formula, symmetry, case, method, remark, surface energy [J/m2]
CoFe2Mn2 (010), "Fmmm, No. 69", t_film = 7.9 Å, PBEsol, -, 2.9
TaAgRb2S4 (010), "Fddd, No. 70", t_film = 10.1 Å, PBEsol, -, 0.2
VPt3, P21/m, "(001) surface, 8.9 Å film", r2SCAN+rVV10, doubtful, 2.2
dichromium carbide (11-20), "R-3m, No. 166", t_film = 4.1 Å, PET-OMat-S (machine-learned potential), -, 3.1
Bi2SnBa2 (001), "Immm, No. 71", t_film = 5.1 Å, PBEsol, -, 0.7
VNb2ZrN4 (100), "Imm2, No. 44", t_film = 4.5 Å, r2SCAN+SOC, doubtful: it includes the strain energy of another functional's geometry, 2.6
Mo2Ti3WC6 (100), "C2/m, No. 12", t_film = 9.2 Å, r2SCAN, -, 3.1
In3Ag2Au3 (10-11), "P63/mcm, No. 193", t_film = 11.0 Å, SOGGA, doubtful: it includes the strain energy of another functional's geometry, 1.0